Simulation summary

With DD-PBE0 on HSE06 geometries, we obtain for a Ti interstitial (Ti_i) in wurtzite gallium(III) nitride (charge +3, spin 1/2, about Cs symmetry, nucleus: Ga with 4 N at 1.93 to 2.10 Å, 6.31 Å from the atom with the most spin) (remark: rough, as it's sensitive to the k-mesh; the isotropic part lacks core polarization) an isotropic hf interaction constant a of ⁶⁹Ga of 5.31 MHz and a ⁶⁹Ga anisotropic hyperfine parameter b (A∥ = a + 2b) of 0.49 MHz.